Computed values

According to r²SCAN, LiP3O8 in C2/m has a density of 2.843 g/cm³, a mean distance to the nearest neighbour of 1.558 Å, a lattice constant a of 7.544 Å, a lattice constant b of 4.861 Å, a lattice constant c of 7.315 Å and a β of the conventional cell of 97.25 °.